With DFT (r2SCAN), we obtain for hcp aluminium (-1% (0001) biaxial strain) (remark: without LO-TO splitting) a highest phonon wavenumber at q = 0 (without LO–TO splitting) of 333 cm⁻¹.

With revPBE, we obtain for intermetallic W$_4$Pt$_3$ (I4mm) (remark: doubtful: it includes the strain energy of another functional's geometry) an E$_{form}$ of -0.1 eV atom⁻¹.

With DFT (PBE), we obtain for CsRbZrCl6 (F-43m) a cell parameter a of 10.60 angstrom, a theoretical density of 2.910 g/cm^3, an average nearest-neighbour interatomic distance of 2.766 angstrom, a minimum distance from Cs to its nearest neighbors of 3.753 angstrom and a maximum first-shell bond length around cesium of 3.753 angstrom.

With DFT (PBE), we obtain for CsBa2AsBr2 (P-6m2) (remark: without LO-TO splitting) a highest phonon wavenumber at q = 0 (without LO–TO splitting) of 152 cm⁻¹.

Calculations on the calcium silver gallium antimonide CaAgGaSb$_2$ (P3m1) (+1% (10$\bar{1}$0) biaxial strain) with SevenNet-0 (machine-learned potential) yield an E$_{strain}$ of 0.647 meV atom⁻¹ and an avg. in-plane stress (+ = tension) of 0.371 GPa.

With MACE-MPA-0 (machine-learned potential), we obtain for the hafnium zirconium chromium nitride HfZr$_3$Cr$_2$N$_6$ (P$\bar{3}$m1) an atomic volume of 11 Å^3/atom.

When Cu (Fm-3m) is measured, the bulk modulus is 140 GPa (cold-drawn). Calculations on copper with DFT (PBEsol) (remark: doubtful) yield an incompressibility of 175 GPa.

Calculations on intermetallic PtCuGa$_2$ (P4/mmm) with DFT (PBE) yield a lowest zone-center optical phonon frequency (negative if imaginary) of 63.27 cm⁻¹.

Calculations on Ba2ZrTiO6 (Fm-3m) (+1.6% biaxial strain in the (110) plane) with hybrid DFT (HSE06) yield a calculated lowest direct band-gap energy E$_{dir}$ of 3.745 eV.

In the lab, CuI (F-43m) shows a band gap of 2.95 eV (298 K). With GW (G0W0@PBEsol), we obtain for marshite (cuprous iodide) a calculated bandgap energy of 2.1 eV.

Calculations on the sodium lithium oxide NaLiO (P6$_3$/mmc) with DFT (PBE) yield an atomic volume of 11 Å^3/atom.

Calculations on Pb3Zn3S2Se4 (P4mm) with WC yield an atomic volume of 23 Å^3/atom.